DFT results

## ZrRu (110) [Pm-3m] on SrWO4 (001) [I4_1/a]
r2SCAN+rVV10 with HSE06 band edges results
remark: this method failed a lab check: a barrier's change between two metals on one substrate
electron injection barrier: 1.01 eV
hole injection barrier: 4.94 eV

## Ba2CaWO6 (110) [I4/m]/BaSnO3 (100) [Pm-3m] heterojunction, coincidence cell 2
r2SCAN+rVV10 with HSE06 band edges results
valence-band offset (Ba2CaWO6 minus BaSnO3): -0.156 eV
conduction-band offset (Ba2CaWO6 minus BaSnO3): 1.50 eV

## PtIn2 (110) [Fm-3m] grown on Bi2Al4O9 (010) [Pbam]
r2SCAN+rVV10 results
remark: this method failed a lab check: work of separation
work of separation W_sep: 0.409 J/m2

## BeTe (111)A [F-43m] grown on TeO2 (110) [P4_12_12], coincidence cell 4
r2SCAN+rVV10 results
work of separation W_sep: 1.42 J/m2
d_min (film–substrate): 1.53 Å
potential step due to the interface dipole: 1.69 eV

## TiO2 (112) [I4_1/amd] grown on Si (110) [Fd-3m], coincidence cell 3
r2SCAN+rVV10 results
work of separation W_sep: 1.59 J/m2
d_min (film–substrate): 1.68 Å
potential step due to the interface dipole: 0.146 eV

## AlSb/InAs0.8125Sb0.1875 on InAs(001)
HSE06+SOC results
conduction-band offset (InAs0.8125Sb0.1875 minus AlSb): -1.30 eV
valence-band offset (AlSb minus InAs0.8125Sb0.1875): -0.00582 eV
calculated Eg(AlSb): 1.42 eV
calculated Eg(InAs0.8125Sb0.1875): 0.112 eV

## P63/mmc Al5C3N(0001) on Fm-3m GeTe(111), fit 2
r2SCAN+rVV10 with HSE06 band edges results
valence-band offset (Al5C3N minus GeTe): -0.434 eV
conduction-band offset (Al5C3N minus GeTe): 1.59 eV

## Nb2AlC (0001) [P6_3/mmc] on Ga2AsP (112) [P-4m2] [zincblende (110)]
r2SCAN+rVV10 with HSE06 band edges results
remark: this method failed a lab check: a barrier's change between two metals on one substrate
electron injection barrier: 0.848 eV
hole injection barrier: 0.912 eV